Compound & Symmetry & Case & Method & Mean atomic volume [Å3/atom] \\
\hline
ZnSnAl$_4$O$_8$ & C2/m, No. 12 & -0.75% biaxial strain in the (001) plane & PET-OMAD-S (machine-learned potential) & 10.4 \\
CoRhAl$_4$ & R$\bar{3}$m, No. 166 & - & PET-OMat-S (machine-learned potential) & 16.0 \\
CdHgSeTe & R3m & +2% biaxial strain in the (0001) plane & PBE & 34.2 \\
LaBi (lanthanum bismuthide) & Fm$\bar{3}$m, No. 225 & - & PET-OMAD-S (machine-learned potential) & 35.8 \\